DFT results

| compound | case | theory | remark | ¹¹⁵In quadrupolar coupling constant C_Q [MHz] |
|---|---|---|---|---|
| a-InGaZnO₄ (cooling rate 270 K/ps) | In atom (bonded to 4 O and 1 H; to 5 O without the defect; 1.95 Å from the defect) at an O vacancy holding one H (charge +1; as H on metal; the missing O was bonded to 2 In and 1 Zn; nearest metals Zn at 1.9 Å, In at 2.1 Å, In at 2.3 Å, Ga at 3.2 Å and Ga at 3.3 Å) | HSE06 on r2SCAN geometries | such values missed their lab check, which had only other elements; a learned potential made the glass | -179 |